Calculated properties

[r²SCAN+rVV10 and r²SCAN] Ga2Te2Se (space group Cc): strongest Raman line = 123 cm-1, strongest Raman line percent of area = 52, strongest Raman line efficiency = 12000 ×10⁻⁹ per cm per sr, total Raman efficiency = 24000 ×10⁻⁹ per cm per sr, mean electronic permittivity = 8.64
[r2SCAN] α-tungsten monocarbide: strongest Raman line = 619 cm-1
[r²SCAN+rVV10 and r²SCAN] sulvanite Cu3NbTe4: strongest Raman line = 178 cm-1, strongest Raman line percent of area = 62, strongest Raman line efficiency = 13000 ×10⁻⁹ per cm per sr, total Raman efficiency = 21000 ×10⁻⁹ per cm per sr, mean electronic permittivity = 9.40
[r2SCAN] GaAl3As4 (space group P-43m): strongest Raman line = 243 cm-1, strongest Raman line percent of area = 39, strongest Raman line efficiency = 630 ×10⁻⁹ per cm per sr, total Raman efficiency = 1600 ×10⁻⁹ per cm per sr, mean electronic permittivity = 8.95
[r2SCAN] scheelite-type hafnium germanate: strongest Raman line = 800 cm-1, strongest Raman line percent of area = 29, strongest Raman line efficiency = 120 ×10⁻⁹ per cm per sr, total Raman efficiency = 400 ×10⁻⁹ per cm per sr, mean electronic permittivity = 4.34
[r2SCAN] trilead tetraoxide (space group Pbam): strongest Raman line = 320 cm-1, strongest Raman line percent of area = 31, strongest Raman line efficiency = 1400 ×10⁻⁹ per cm per sr, total Raman efficiency = 4600 ×10⁻⁹ per cm per sr, mean electronic permittivity = 5.91
[r2SCAN] Tl3V5O14 (space group P31m): strongest Raman line = 377 cm-1, strongest Raman line percent of area = 10, strongest Raman line efficiency = 450 ×10⁻⁹ per cm per sr, total Raman efficiency = 4400 ×10⁻⁹ per cm per sr, mean electronic permittivity = 4.96
[r2SCAN] YPS (space group P21/m): strongest Raman line = 927 cm-1, strongest Raman line percent of area = 15, strongest Raman line efficiency = 21 ×10⁻⁹ per cm per sr, total Raman efficiency = 140 ×10⁻⁹ per cm per sr, mean electronic permittivity = 3.08
[r2SCAN] Heusler Fe2TiAl: strongest Raman line = 239 cm-1
[r2SCAN] ZnGe(SO4)3 (space group R3c): strongest Raman line = 657 cm-1, strongest Raman line percent of area = 16, strongest Raman line efficiency = 46 ×10⁻⁹ per cm per sr, total Raman efficiency = 280 ×10⁻⁹ per cm per sr, mean electronic permittivity = 2.67
[r2SCAN] Sr2Zn2O2TeS (space group P3m1): strongest Raman line = 122 cm-1, strongest Raman line percent of area = 24, strongest Raman line efficiency = 110 ×10⁻⁹ per cm per sr, total Raman efficiency = 460 ×10⁻⁹ per cm per sr, mean electronic permittivity = 4.99
[r²SCAN+rVV10 and r²SCAN] β-gallium monosulfide: strongest Raman line = 189 cm-1, strongest Raman line percent of area = 58, strongest Raman line efficiency = 2000 ×10⁻⁹ per cm per sr, total Raman efficiency = 3500 ×10⁻⁹ per cm per sr, mean electronic permittivity = 5.93 [expt.: electronic permittivity = 5.3 (hexagonal, along c)]
[r²SCAN+rVV10 and r²SCAN] KBiP2Se6 (space group P21): strongest Raman line = 219 cm-1, strongest Raman line percent of area = 20, strongest Raman line efficiency = 4800 ×10⁻⁹ per cm per sr, total Raman efficiency = 24000 ×10⁻⁹ per cm per sr, mean electronic permittivity = 7.42
[r2SCAN] Ba3Si6O12N2 (space group P-3): strongest Raman line = 278 cm-1, strongest Raman line percent of area = 21, strongest Raman line efficiency = 29 ×10⁻⁹ per cm per sr, total Raman efficiency = 140 ×10⁻⁹ per cm per sr, mean electronic permittivity = 2.97
[r2SCAN] strontium zincate (space group Pna21): strongest Raman line = 100 cm-1, strongest Raman line percent of area = 12, strongest Raman line efficiency = 22 ×10⁻⁹ per cm per sr, total Raman efficiency = 180 ×10⁻⁹ per cm per sr, mean electronic permittivity = 3.60
[r²SCAN+rVV10 and r²SCAN] Sr4OBr6 (space group P63mc): strongest Raman line = 98 cm-1, strongest Raman line percent of area = 18, strongest Raman line efficiency = 14 ×10⁻⁹ per cm per sr, total Raman efficiency = 79 ×10⁻⁹ per cm per sr, mean electronic permittivity = 3.31